Computed values

Formula & Case & Method & Remark & ¹⁷O quadrupole coupling C_Q (eQV_zz/h) [MHz] & Asymmetry parameter η of the electric field gradient tensor \\
\hline
amorphous form of InGaZnO$_4$ & O atom (bonded to 1 In and 2 Ga; 2.89 Å from the defect) at interstitial H (charge -1; as a hydroxyl; nearest metals Ga at 2.5 Å, Ga at 2.7 Å, In at 2.8 Å, Ga at 3.2 Å and Zn at 3.2 Å) & r2SCAN & such values missed their lab check; a learned potential made the glass; it may ionize in a larger cell; metals trap two of the electrons, and in HSE06 such forms are almost never as stable as charge +1; includes a lasting rearrangement of the glass & 6.01 & 0.22 \\